Task: estimate the r²SCAN result for Sc2GeS (R-3m) (on the lattice of Sc2SiS).
Answer: computed E$_g$ 0.0 eV

Task: estimate the PBEsol result for the Mg-Pd compound MgPd$_5$ (Cmmm, orthorhombic) (+1.2% biaxial strain in the (001) plane).
Answer: computed E$_g$ 0.0 eV

Q: What does r2SCAN+rVV10 give for the zirconium vanadium tantalum nitride ZrV$_2$TaN$_4$ (P2/m, monoclinic)?
A: The computed E$_g$ is 0.0 eV.

Task: estimate the HSE06 result for Ca$_3$Tl$_3$SeS$_2$Cl$_3$ (Cm, monoclinic) (+1% uniaxial strain along [100]).
Answer: computed E$_g$ 3.2 eV